MgCdZnSe3 (space group P63mc), (10-10) surface, 3.6 Å film / DFT-HSE06 / electron affinity (EA): 3.16 eV
Ti2CSb (space group P63/mmc), (10-10) surface, 8.3 Å film / MACE-MPA-0 (machine-learned potential) / γ_surf: 1.93 J/m2
ordered InTe0.5S0.5, selenium atom occupying a sulfur lattice site (Se_S) in a sheet, substitution level 1/9 / DFT (LDA) (remark: doubtful) / IP: 5.74 eV
hcp cobalt (space group P63/mmc), substitutional zirconium impurity (Zr_Co), substitution level 1/36 / r2SCAN+rVV10 / DOS within ~0.4 eV of EF: 0.850 states/eV per atom / electron spin polarization in an energy window around EF: -66.74 % / largest single-site spin moment (m_max): 1.903 μ_B
CrHf2Si2 (space group P4/mbm) / DFT-r2SCAN / DOS within ~0.4 eV of EF: 0.450 states/eV per atom
Cd3HgSeS3 (space group Amm2) / DFT-PBEsol (remark: doubtful: the gap is so narrow that the bands may be inverted) / electron effective mass m*: 0.04 m0
La2Ni3IrSn4 (space group P-4m2), neutral La vacancy, 30-atom cell / DFT-r2SCAN / DOS within ~0.4 eV of EF: 0.627 states/eV per atom
K5CuSb2 (space group R-3m), Ag substituting for Cu, 1 in 4 / DFT (LDA) (remark: doubtful: it includes the strain energy of another functional's geometry) / substitutional energy: -0.42 eV